DFT results

With BEEF-vdW on rev-vdW-DF2 geometries, we obtain for an ordered monolayer of the thiol C12H10S (R-SH → RS* + ½ H2, R = biphenyl-4-yl) on bare Co(0001) (3.17 molecules per nm², 1 per cell) (remark: not checked against measurements; uncertain by about 0.2 μB) an adsorption-induced change in the spin magnetic moment of the ferromagnetic slab of -0.6 μB per molecule.
Calculations on an ordered monolayer of the phosphonic acid C7H9O3P (R-PO(OH)2 → RPO3H* + ½ H2, R = benzyl) on bare Ni(111) (3.21 molecules per nm², 1 per cell) with BEEF-vdW on rev-vdW-DF2 geometries (remark: not checked against measurements; uncertain by about 0.2 μB) yield an adsorption-induced change in the spin magnetic moment of the ferromagnetic slab of 0.2 μB per molecule.